Calculated properties

| compound | space group | system | theory | remark | result | lab value |
|---|---|---|---|---|---|---|
| S1 Se1 Ti1 | R3m, #160 | two-dimensional (2D) nanosheet, 5 layers thick | PBE+D3(BJ) | - | mean distance to the nearest neighbour 2.471 Å; height between the outermost atoms 27.42 Å; mean spacing of the layers 6.072 Å | - |
| Rh1 Ru3 | P$\bar{6}$m2, #187 | -0.5% biaxial strain in the (0001) plane | PBE | - | density of states within about 0.4 eV of the Fermi level 0.945 states/eV per atom | - |
| Mg3P2 | Ia-3 | - | PBE | - | formation energy -0.69 eV per atom | formation enthalpy = -464.42 kJ/mol (298 K) |
| Ga1 In3 N4 | P$\bar{4}$3m, #215 | - | GFN1-xTB (tight binding) | - | volume 16.1 Å³ per atom | - |
| Bi1 Sb1 Sn1 Te4 | R3m, #160 | neutral Te on the Sb site, simulation box of 28 atoms | rev-vdW-DF2 | - | mean outward shift of the defect site's first shell of neighbours 0.029 Å; largest shift of a host atom 0.079 Å | - |
| NbS | P-6m2 | (11-20) surface, 4.9 Å film | WC | - | computed band gap 0.00 eV | - |
| chalcopyrite zinc germanium arsenide | - | neutral Ge vacancy, vs. pure elements, 32 atoms/cell | PBE | doubtful: it includes the strain energy of another functional's geometry | formation energy 2.42 eV | - |
| h-gallium telluride | - | two-dimensional (2D) nanosheet, 3 layers thick | PBE+D3 | - | ionization potential 4.68 eV | GaTe (C2/m): ionisation energy = 4.95 eV |
| NbMoN2 | P-6m2 | - | PBEsol | - | elastic constant C13 215.5 GPa; elastic constant C33 637.7 GPa; elastic constant C44 110.8 GPa | - |
| Ir1 Mn3 | P6$_{3}$/mmc, #194 | (0001) facet, 5.9 Å thick layer | LDA | doubtful | work function 5.34 eV | - |
| La1 Y2 | P$\bar{6}$m2, #187 | - | PET-OMat-S (machine-learned potential) | - | lowest optical phonon at the zone centre (negative if imaginary) 31.55 cm⁻¹ | - |
| wurtzite ZnSe | P63mc | (10-10) surface, 14.0 Å film | HSE06+D3(BJ) | - | ionization potential 6.31 eV | ZnSe (phase not stated): ionisation energy = 6.82 eV (photothreshold) |
| Cu1 S2 Zn1 | P3m1, #156 | neutral Zn on the Cu site, 36-atom supercell at +2% equibiaxial strain parallel to (0001), pure elements as reservoirs | r2SCAN | - | formation energy -1.43 eV | - |
| SnGeSeTe | R3m | (11-20) surface, 8.4 Å film | PET-OMAD-S (machine-learned potential) | - | surface energy 0.29 J/m² | - |
| In3 N4 Sc1 | Pm$\bar{3}$m, #221 | - | LAK | - | energy of mixing from ScN and InN in the Fm-3m structure 46.65 meV/atom | - |
| Al2 B1 Ga2 P5 | Cm, #8 | neutral P on the Ga site (site 2 of 2), vs. pure elements, 30 atoms/cell | PBE+D3(BJ) | doubtful: it includes the strain energy of another functional's geometry | formation energy 2.48 eV | - |